DFT results

orthorhombic Ta3N5, Ir substituting for Ta (Ir_Ta), occupying 8f with 6 N neighbours at an average 2.09 Å / r²SCAN with HSE06 band edges (remark: spin-orbit coupling matters here, and is left out; less sure for a partly filled d or f shell; a charge may not be stable) / (0/-) CTL above the VBM: 1.01 eV / (0/-) CTL below the CBM: 1.26 eV
H-passivated diamond(111), one H on each top C atom, etch step (*C)3CH + NF2(g) → (*C)3C• + NHF2(g) (NF2• taking H), A_cell = 0.88 nm² / RPBE//r²SCAN+rVV10 (remark: not checked against measurements) / reaction energy ΔEr (free reactants → free products): 1.04 eV / energy of reaction from infinitely separated reactants to surface-bound products prior to desorption: 0.99 eV / energy required to desorb the volatile reaction product: 0.05 eV
wurtzite GaN, complex formed by a Ga vacancy and In substituting for Ga (V_Ga–In_Ga), total spin moment of 2 μB in the -1 charge state and 1 μB in the -2 charge state, with a metastable structure in the -2 charge state / DD-r²SCAN (remark: such values missed their lab check) / emission FWHM at 0 K for electron capture in charge state -1: 0.41 eV / PL FWHM (0 K, hole capture, initial charge -2): 0.37 eV
reaction Ir(hfac)(CO)2* + H* → Ir(CO)2* + Hhfac* on Ir(100), Hhfac: hexafluoroacetylacetone (enol), hfac: hexafluoroacetylacetonate / r²SCAN+rVV10//rev-vdW-DF2 (remark: this method puts whole depositions too far uphill) / reaction energy at infinite separation of the adsorbed species: -0.59 eV
amorphous In-Ga mixed oxide with a molar In-to-Ga ratio of 1:2, O atom (bonded to 2 In and 2 Ga; 3.44 Å from the defect) at interstitial H (charge -1; as a hydroxyl; nearest metals Ga at 2.4 Å, In at 2.7 Å, Ga at 2.8 Å, Ga at 3.1 Å and Ga at 3.2 Å) / r2SCAN meta-GGA (remark: such values missed their lab check; a learned potential made the glass; metals trap two of the electrons, and in HSE06 such forms are almost never as stable as charge +1; includes a lasting rearrangement of the glass) / ¹⁷O C_Q: -1.87 MHz / ηQ: 0.49
(001)-oriented ferroelectric PbZr0.5Ti0.5O3 film (P4mm) sandwiched between short-circuited nickel-terminated NiAl(001) electrodes, 17 cation planes thick, ending in PbO, ordered alloy, CsCl-type NiAl strained to fit the film, abrupt single-domain model, planes counted from the interface that the polarization points away from / r²SCAN+rVV10 (remark: not checked against measurements) / layer-projected DOS at the Fermi energy, cation layer 13: 0.00047 per eV per cation / layer-projected DOS at the Fermi energy, cation layer 14: 0.00076 per eV per cation / layer-projected DOS at the Fermi energy, cation layer 15: 0.0096 per eV per cation / layer-projected DOS at the Fermi energy, cation layer 16: 0.022 per eV per cation / layer-projected DOS at the Fermi energy, cation layer 17: 0.13 per eV per cation
C on O's site with added H near the interface of amorphous Al2O3 on bixbyite In2O3(001), 0.4 Å into the amorphous Al2O3 from interface 1 / HSE06 hybrid DFT (remark: one site in one model; the defect moves or rebonds away from this site; the passivant doesn't stay bonded at the defect; includes a wider rearrangement of the stack; an unsure charge correction; its depth differs with its charge; not checked against measurements) / Eb(H) at constant q = +6 (vs. free H atom, Eb > 0 means bound): 3.30 eV
InGaZnO4 (amorphous, low density, 5.24 g/cm³), O atom (bonded to 3 In; 2.96 Å from the defect) at an O vacancy with one H 3.7 Å away (charge -1; as H on metal; the missing O was bonded to 1 In and 2 Zn; the metals nearest to the vacant site are In at 1.7 Å, Zn at 1.8 Å, Zn at 1.9 Å, Zn at 2.5 Å and Zn at 3.2 Å) / r2SCAN meta-GGA (remark: such values missed their lab check; a learned potential made the glass; metals trap two of the electrons, and in HSE06 such forms are almost never as stable as charge +1) / ¹⁷O C_Q: 4.97 MHz / ηQ: 0.80